Calculated properties

1. amorphous In-Ga-Zn-O (In:Ga:Zn = 4:1:1), O atom (of a hydroxyl; neighbours In at 2.16 Å (which has 6 O), In at 2.23 Å (5 O), In at 2.51 Å (6 O); H at 0.988 Å; 0.99 Å from the defect) at interstitial H (charge +1; as a hydroxyl; nearest metals Ga at 2.6 Å, In at 2.6 Å, In at 2.8 Å, In at 3.0 Å and In at 3.3 Å): r²SCAN with a full core hole (remark: such values missed their lab check; a learned potential made the glass; the structure isn't a minimum in HSE06; includes a lasting rearrangement of the glass) oxygen K-edge absorption threshold shift ΔE relative to the same atom in the absence of the defect 1.05 eV, shift in the center of gravity of the O K-edge absorption relative to the same atom without the defect 0.88 eV
2. amorphous InGaZnO$_{4}$ with a low mass density of 5.24 g cm⁻³, O atom (of a hydroxyl; neighbours In at 2.17 Å (which has 6 O), In at 2.17 Å (6 O); H at 0.973 Å; 0.97 Å from the defect) at interstitial H (charge +1; as a hydroxyl; nearest metals In at 2.4 Å, In at 2.6 Å, Ga at 2.9 Å, Ga at 3.0 Å and Zn at 3.2 Å): r²SCAN with a full core hole (remark: such values missed their lab check; a learned potential made the glass) oxygen K-edge absorption threshold shift ΔE relative to the same atom in the absence of the defect 1.91 eV, shift in the center of gravity of the O K-edge absorption relative to the same atom without the defect 0.59 eV
3. amorphous In-Ga-Zn-O (In:Ga:Zn = 1:2:1), O atom (of a hydroxyl; neighbours Ga at 1.88 Å (which has 4 O), In at 2.11 Å (4 O); H at 1.005 Å; 1.0 Å from the defect) at interstitial H (charge +1; as a hydroxyl; nearest metals Ga at 2.4 Å, Ga at 2.5 Å, In at 2.6 Å, Ga at 2.7 Å and In at 3.0 Å): r²SCAN with half a core hole (remark: such values missed their lab check; a learned potential made the glass) oxygen K-edge absorption threshold shift ΔE relative to the same atom in the absence of the defect 1.98 eV, shift in the center of gravity of the O K-edge absorption relative to the same atom without the defect 1.73 eV
4. amorphous In-Ga mixed oxide with a molar In-to-Ga ratio of 2:1, hydroxyl's O at interstitial H (charge +1): r²SCAN with half a core hole (remark: such values missed their lab check; a learned potential made the glass; some sites include a lasting rearrangement of the glass) mean change in the O K-edge absorption threshold of each atom on introducing the defect, over the 11 O atoms bonded to 3 In 2.06 eV, O K-edge XAS onset shift vs. the same atom without the defect (mean of the 3 sites with 1 In and 1 Ga nearest neighbors) 1.77 eV, O K-edge XAS onset shift vs. the same atom without the defect (mean of the 7 sites with 1 In and 2 Ga nearest neighbors) 1.74 eV, average shift in the center of gravity of the O K-edge absorption spectrum relative to the same atom without the defect (33 sites) 1.33 eV, shift in the centre of gravity of the O K-edge absorption with respect to the same atom in the absence of the defect, minimum across 33 sites 0.75 eV, O K-edge absorption centroid shift relative to the same atom without the defect, maximum over 33 sites 1.95 eV
5. amorphous Ga-Zn mixed oxide with a molar Ga-to-Zn ratio of 1:2, O atom (of a hydroxyl; neighbours Zn at 1.87 Å (which has 4 O), Zn at 1.93 Å (4 O); H at 0.972 Å; 0.97 Å from the defect) at interstitial H (charge +1; as a hydroxyl; nearest metals Zn at 2.4 Å, Zn at 2.5 Å, Ga at 2.6 Å, Zn at 2.7 Å and Ga at 3.4 Å): r²SCAN with a full core hole (remark: such values missed their lab check; a learned potential made the glass; includes a lasting rearrangement of the glass) oxygen K-edge absorption threshold shift ΔE relative to the same atom in the absence of the defect 2.05 eV, shift in the center of gravity of the O K-edge absorption relative to the same atom without the defect 0.77 eV
6. amorphous In-Zn mixed oxide with a molar In-to-Zn ratio of 2:1, O atom (neighbours Zn at 2.03 Å (which has 4 O), Zn at 2.08 Å (4 O), In at 2.09 Å (5 O), In at 2.17 Å (5 O); 3.36 Å from the defect) at an O vacancy (charge +2; the missing O was bonded to 3 In; nearest metals In at 2.0 Å, In at 2.3 Å, Zn at 3.3 Å, In at 3.3 Å and In at 3.6 Å): r²SCAN with a full core hole (remark: such values missed their lab check; a learned potential made the glass; the structure isn't a minimum in HSE06; includes a lasting rearrangement of the glass) oxygen K-edge absorption threshold shift ΔE relative to the same atom in the absence of the defect -0.24 eV, shift in the center of gravity of the O K-edge absorption relative to the same atom without the defect 0.42 eV
7. amorphous In-Ga-Zn-O (In:Ga:Zn = 5:1:6), O atom (of a hydroxyl; neighbours In at 2.18 Å (which has 5 O), In at 2.22 Å (6 O), In at 2.55 Å (6 O); H at 0.971 Å; 0.97 Å from the defect) at interstitial H (charge +1; as a hydroxyl; nearest metals In at 2.6 Å, In at 2.7 Å, In at 2.7 Å, Zn at 2.9 Å and Ga at 2.9 Å): LAK with a full core hole on r²SCAN geometries (remark: such values missed their lab check; a learned potential made the glass; includes a lasting rearrangement of the glass) oxygen K-edge absorption threshold shift ΔE relative to the same atom in the absence of the defect 2.23 eV, shift in the center of gravity of the O K-edge absorption relative to the same atom without the defect 0.85 eV
8. amorphous In-Ga mixed oxide with a molar In-to-Ga ratio of 3:1, O atom (of a hydroxyl; neighbours In at 2.13 Å (which has 6 O), Ga at 2.20 Å (5 O), In at 2.25 Å (6 O); H at 0.974 Å; 0.97 Å from the defect) at interstitial H (charge +1; as a hydroxyl; nearest metals Ga at 2.2 Å, In at 2.6 Å, In at 2.6 Å, In at 2.7 Å and In at 2.7 Å): r²SCAN with a full core hole (remark: such values missed their lab check; a learned potential made the glass) oxygen K-edge absorption threshold shift ΔE relative to the same atom in the absence of the defect 1.97 eV, shift in the center of gravity of the O K-edge absorption relative to the same atom without the defect 1.16 eV